Calculated properties

Calculations on Sn2SeS (Pm) with DFT (LDA) (remark: doubtful) yield an energy of mixing from SnS and SnSe in the P21/m structure of 8.914 meV/atom.